Crystal	Symmetry	System	Method	Remark	Result
Ge2ZnS2Te	P3m1	same cell size and shape as Ge2SnS2Te	PET-OMAD-S (machine-learned potential)	-	lowest zone-centre optic mode frequency (negative when imaginary) 34.21 cm^-1
CoPdAu2In	P3m1	-	r2SCAN	not the ground state	lowest zone-centre optic mode frequency (negative when imaginary) 78.30 cm^-1
Cd2STe	Pmn21	at 1.5 GPa	HSE06	-	lowest zone-centre optic mode frequency (negative when imaginary) 32.80 cm^-1
Ba3In2O6	I4/mmm	sheared by +3% between the [110] and [001] axes	r2SCAN	-	lowest zone-centre optic mode frequency (negative when imaginary) 59.78 cm^-1
ScSn2TaO6	Amm2	-	r2SCAN	-	lowest zone-centre optic mode frequency (negative when imaginary) 67.02 cm^-1
Na2LaBiSe4	P2/m	-	MACE-MPA-0 (machine-learned potential)	-	lowest zone-centre optic mode frequency (negative when imaginary) 39.41 cm^-1
Ga2Al2N3P	P3m1	-	HSE06	-	lowest zone-centre optic mode frequency (negative when imaginary) 77.16 cm^-1
NaHS	P21/m	on the lattice of NaHSe	AM05	-	lowest zone-centre optic mode frequency (negative when imaginary) 79.72 cm^-1
Ba2LaNbO6	I4/m	+1.6% [100] uniaxial strain	HSE06	-	lowest zone-centre optic mode frequency (negative when imaginary) -69.04 cm^-1
yttrium niobate	F-43m	-	r²SCAN+D3(BJ)-ATM	-	lowest zone-centre optic mode frequency (negative when imaginary) 38.17 cm^-1; average high-frequency dielectric constant 2.226; n_avg (long-wavelength limit, mean over directions) 1.492; ne − no 0.000
Rb2MgZnSTe2	Cm	same cell size and shape as K2MgZnSTe2	r2SCAN	-	lowest zone-centre optic mode frequency (negative when imaginary) 58.80 cm^-1; average high-frequency dielectric constant 4.657; n_avg (long-wavelength limit, mean over directions) 2.158
CaPtGa	P63/mmc	-	SevenNet-l3i5 (machine-learned potential)	-	lowest zone-centre optic mode frequency (negative when imaginary) 43.55 cm^-1
niobium disulfide	R-3m	at 0.5 GPa	BEEF-vdW	-	lowest zone-centre optic mode frequency (negative when imaginary) 206.5 cm^-1
gamma-nitrogen	-	at 1 GPa	CHGNet 0.3.0+D3(BJ) (machine-learned potential)	doubtful: it relaxed to a cell whose proportions differ from the given one's by over 8%	lowest zone-centre optic mode frequency (negative when imaginary) 77.21 cm^-1
Rb2TeS2	Cmc21	under biaxial strain of +3% in the (001) plane, other dimensions fixed	PBEsol	-	lowest zone-centre optic mode frequency (negative when imaginary) 39.23 cm^-1
Te4Sb3AsBr4	Cm	same cell size and shape as Te4Sb3AsI4	HSE06+D3(BJ)	-	lowest zone-centre optic mode frequency (negative when imaginary) 30.94 cm^-1